A defect pair of a substitutional B impurity at the Si site and H in an interstitial position in 4H-silicon carbide (space group P63mc) (4H polytype, charge -1, spin 1/2, on the hexagonal site of Si, about C3v symmetry, nucleus: Si with 4 C at 1.88 to 1.91 Å, 3.09 Å from the atom with the most spin, mean of 6 alike) was studied in DD-PBE0 on HSE06 geometries, where its net spin on the atom (in its Voronoi cell) equals 0.019 electrons.
Within DD-PBE0 on HSE06 geometries, the As–vacancy pair (E center) in silicon (Si) (charge 0, spin 1/2, about Cs symmetry, nucleus: Si with 4 Si at 2.36 Å, 5.91 Å from the atom with the most spin) is found to have a net spin on the atom (in its Voronoi cell) of 0.016 electrons.
Within DD-PBE0 on HSE06 geometries, a defect pair of a N monovacancy and H in an interstitial position in beta-silicon nitride (charge -1, spin 1/2, on the N site with 3 Si at a mean 1.74 Å, about C1 symmetry, nucleus: Si with 4 N at 1.73 to 1.74 Å, 3.08 Å from the atom with the most spin) (remark: this charge is never the stable one) is found to have a net spin on the atom (in its Voronoi cell) of 0.015 electrons.
A defect pair of a substitutional Si impurity at the Hf site and an O monovacancy in monoclinic hafnium oxide (charge +1, spin 1/2, on the O site with 3 Hf at a mean 2.08 Å, about C1 symmetry, nucleus: Hf with 6 O at 2.02 to 2.24 Å, with the most spin) was studied in r²SCAN on HSE06 geometries (remark: this charge is never the stable one), where its net spin on the atom (in its Voronoi cell) equals 0.318 electrons.
Within r²SCAN on HSE06 geometries, an oxygen divacancy in ordered Hf0.5Zr0.5O2 (space group Pc) (polar orthorhombic phase, Hf and Zr in alternate (001) planes, charge -1, spin 1/2, on the O site with 2 Hf and 2 Zr at a mean 2.19 Å and the O site with 2 Hf and 2 Zr at a mean 2.19 Å, about C1 symmetry, nucleus: Zr with 6 O at 2.07 to 2.24 Å, 3.4 Å from the atom with the most spin) (remark: this charge is never the stable one) is found to have a net spin on the atom (in its Voronoi cell) of 0.065 electrons.
A defect pair of a substitutional B impurity at the Si site and a substitutional Sn impurity at the Si site in alpha-quartz silica (charge 0, spin 1/2, about C1 symmetry, nucleus: Sn with 4 O at 1.90 to 1.97 Å, part of the defect, 1.97 Å from the atom with the most spin) was studied in PBEsol on HSE06 geometries, where its net spin on the atom (in its Voronoi cell) equals 0.000 electrons.
A defect pair of a Ge monovacancy and F in an interstitial position in zinc-blende Si0.5Ge0.5 (an ordered alloy, charge -1, spin 1, about Cs symmetry, nucleus: Si with 4 Ge at 2.40 to 2.42 Å, 2.42 Å from the atom with the most spin, mean of 2 alike, the higher in isotropic coupling's size of 2 such) was studied in PBEsol on HSE06 geometries, where its net spin on the atom (in its Voronoi cell) equals 0.052 electrons.